DFT results

| Crystal | Symmetry | System | Method | Result |
|---|---|---|---|---|
| Ta2N | P-31m | S migration by the interstitial mechanism, at rest S takes a site of N and pushes that atom out, at the highest saddle for diffusion in three dimensions, S next to 6 Ta and 1 N, host N displaced off the lattice sites | r²SCAN | Bader charge of S -1.43 e; Bader volume of S 15.0 Å³ |
| Ru | Fm-3m | S on Ru's site at the intrinsic stacking fault on (111) | r2SCAN (VASP) | Bader charge of S (on the site nearest the fault plane) -0.5 e; shortest S-Ru distance (on the site nearest the fault plane) 2.364 Å; displacement of S off its site (on the site nearest the fault plane) 0.37 Å; Bader charge of S (far from the fault) -0.5 e; shortest S-Ru distance (far from the fault) 2.403 Å; displacement of S off its site (far from the fault) 0.47 Å |
| monoclinic hafnium(IV) oxide | - | complex of S on the O site and Sc on the Hf site (S$_\text{O}$–Sc$_\text{Hf}$), charge +1, on the O site with 3 Hf at 2.04 to 2.14 Å, atom: S with 1 O at 1.70 Å, 1 Sc at 2.46 Å and 5 Hf at 2.50 to 3.34 Å, part of the defect | r²SCAN | Bader charge of S (ground state) -0.12 e |